First-principles data

| Crystal | Symmetry | Case | Functional | Remark | Result |
|---|---|---|---|---|---|
| H/Si(100)-(2×1) with one H at each end of every dimer | - | reaction Si-H* + Si3H8 → Si-SiH2(SiH3)* + SiH4 (ligand exchange on a hydrogen-ended surface), simulation cell of area 1.18 nm² | r²SCAN+rVV10 | - | saddle-point distance R(H···Si) of the bond formed in the reaction 1.78 Å; Si–Si separation in the transition state (bond formed in the reaction) 2.57 Å; TS bond length of the scissile Si-H bond 1.86 Å; Si-Si distance at the transition state (a bond that the reaction breaks) 2.52 Å; transition-state ν_imag (lower bound) 592 1/cm |
| clean m-HfO2(-111) | - | N atom (bonded to 3 F, and to Hf of the surface) of intact adsorbed NF3, surface concentration Γ = 0.76 nm⁻² | r²SCAN on r²SCAN+rVV10 geometries | at best metastable, as a reacted form is lower; less sure, as electrons probably drifted into a level that the hole pulls down | Bader atomic charge q(N) in the core-hole final state, hole charge counted 0.48 e; extra electrons in the adsorbate's Bader volumes with the core hole relative to the ground state (overestimate of charge transfer) 0.46 |
| oxygen vacancy near the interface of (110)-oriented GaAs with HfO2 | - | a-HfO2 region, 4.2 Å from interface 1 (top face of GaAs(110) facing HfO2), 4-fold coordinated to Hf | HISS | one site in one model; shallow levels aren't counted; the defect moves or rebonds away from this site; includes a wider rearrangement of the stack; a lower structure may be missing | stable charge state at the VBM of GaAs 2 e; most stable defect charge when the Fermi energy is at the bottom of the GaAs conduction band -1 e |
| aqueous cleavage of the Si-O bond of Si(C(CH3)3)(OH)2-OSiH3 (a cluster model of a low-k film or a silane's monolayer) by water (helped by H3PO4) | - | associative attack at 1 molar etchant, with 3 more water molecules included explicitly | LC-ωPBE-D3(BJ)/SMD//B3LYP-D4 | this method missed its lab check; the change with temperature is unreliable | base-10 logarithm of the per-bond Eyring rate in s⁻¹ at 80 °C and an etchant concentration of 1 mol L⁻¹ -6.1; base-10 logarithm of the per-bond Eyring rate in s⁻¹ at 160 °C and an etchant concentration of 1 mol L⁻¹ -4.6 |
| otherwise adsorbate-free GaP(110) | - | reaction H2(g) + CH3* → H* + CH4(g) (exchange with a surface group; the molecule's H atom bonds to the surface group's C atom, and the rest of the molecule stays on the surface) at a surface Ga atom, H* on a neighboring P, 1.25 nm² periodic cell | RPBE//r²SCAN+rVV10 | not checked against measurements | saddle-point energy relative to the reactant asymptote 1.49 eV; reverse barrier from the adsorbed products 1.56 eV |
| gallium nitride (GaN) | - | gold in an interstitial position, charge +1, atom: Ga with 3 N at 1.87 to 2.05 Å, 1 Au at 2.26 Å and 2 Ga at 2.53 Å, part of the defect | PBEsol ΔSCF on r²SCAN geometries | such values missed their lab check, which had only other elements | ΔEB(Ga 2p) relative to the perfect crystal 1.14 eV |
| unpassivated TiN(100) surface | - | etch step *NH2 + *NH → *N + NH3(g) (NH3 forming from NH2 and a neighbouring NH; once the site has reacted with 3 HBr), cell area 1.16 nm² | rev-vdW-DF2//r²SCAN+rVV10 | not checked against measurements; a higher saddle may lie on the way; the initial surface may have a lower form; the reference surface relaxed to a lower form; the saddle covers only a later part of the step | kinetic barrier 0.46 eV |
| amorphous SiO2 with a surface OH density of 4.1 nm⁻² | - | band of the C-C stretch of CH3 bonded to C (mixed with the rock of CH3 bonded to C; one mode per cell) at the reacting site before the step O-H* + O-Ru(EtCp)* → (O)2Ru* + EtCpH (earlier: Ru(EtCp)(dmpd) binds at O-H and loses dmpd as Hdmpd; dmpd = 2,4-dimethylpentadienyl), simulation cell of 1.5 nm² | r²SCAN+rVV10 | not checked against measurements; one small patch, and a learned potential made the glass | IR intensity per cell with the field normal to the surface 0.1 km/mol |
| superlattice of alternating (110) layers of perovskite SrTiO3 and CaTiO3 | - | 3/1 cation-layer stacking, stress-free | LDA | not checked against measurements | energy measured from the phase-separated perovskites 0.75 SrTiO3 + 0.25 CaTiO3 46.9 meV per formula unit |
| Ni(CH2CHCH2)2* → Ni(CH2CHCH2)(CH2CCH2)* + H* over Ni-terminated δ-Ni2Si(100) (axes b < a < c) in the presence of 5.7 Cl per nm² | - | A = 1.05 nm² | rev-vdW-DF2 | this method missed its lab check on clean surfaces' barriers; the layer rearranges into a higher form than its reference, and a lower one may exist; DFT didn't follow the whole path | transition-state energy relative to the adsorbed reactant 1.13 eV; ETS relative to the gas-phase reactant -0.55 eV |
| AlCl adsorbate on Al/Cu-terminated η2-CuAl(001) slab (axes b < c < a) | - | - | detailed balance with unit sticking on optB88-vdW//rev-vdW-DF2 | the same calculation in rev-vdW-DF2 missed its lab check on binding energies | base-10 logarithm of the desorption rate constant in s⁻¹ at 200 °C -3.5; base-10 logarithm of the desorption rate constant in s⁻¹ at 300 °C -0.1; base-10 logarithm of the desorption rate constant in s⁻¹ at 400 °C 2.2 |
| amorphous In-Ga-Zn oxide (In:Ga:Zn = 1:3:6) | - | Zn atom (bonded to 4 O; 3.75 Å from the defect) at an O vacancy (charge 0; the missing O was bonded to 2 Ga and 1 Zn; nearest metals Ga at 1.0 Å, Ga at 2.0 Å, Zn at 2.4 Å, Zn at 3.1 Å and Zn at 3.6 Å) | HSE06 on r²SCAN geometries | such values missed their lab check; a learned potential made the glass | ⁶⁷Zn quadrupolar coupling constant C_Q 18.5 MHz |
| the second transition state in the aqueous cleavage of the V-O bond of VO(OH)2-OVO(OH)2 (a cluster model of V2O5) by H2O2 (keeping its O-O bond) | - | 3 further explicit waters, etchant at 1 mol/L, a path on which the metal first binds the new group; at this point: H transfer | B3LYP-D4/C-PCM | - | magnitude of the imaginary vibrational frequency 594 1/cm |
| TiSi2 | Cmcm | Ar migration by the interstitial mechanism, on the way Ar takes a site of Si and pushes that atom out, at the highest saddle for diffusion in three dimensions, Ar next to 3 Ti and 4 Si, host Si displaced off the lattice sites | r2SCAN | - | net Bader charge of argon -0.47 e; Ar Bader volume 13.4 Å3 |
| gas-phase protolysis Cu(P(CH3)3)Cp + CH3OH → Cu(P(CH3)3)(CH3O) + CpH | - | - | transition-state theory with Eckart tunneling on ωB97M-V//ωB97X-D3(BJ) | this method missed its lab check on rates | log10 k_HPL at 100 °C (k in cm³/molecule/s) -23.8; log10 k_HPL at 200 °C (k in cm³/molecule/s) -21.9; log10 k_HPL at 300 °C (k in cm³/molecule/s) -20.6; log10 k_HPL at 400 °C (k in cm³/molecule/s) -19.7 |
| Si4O5N2 on Si(001) | - | Si atom (bonded to 1 H at 1.53 Å, 1 O at 1.64 Å and 2 Si at 2.35 to 2.38 Å; 2.2 Å from the defect's centre; 1.0 Å into the Si from the interface) at a regular Si-Si bond with added F (charge 0; spin moment 1 μB; 0.9 Å into the Si from the interface) in a stack | r²SCAN ΔSCF on HSE06 geometries | atoms' shifts narrowly missed their lab check; one small model of the interface; the mean of any spin-split line; a bond of the stack has broken; the frozen core made Si's shifts 12% too large in test molecules | ΔBE(Si 2p) vs. the interior mean of defect-free Si 1.08 eV |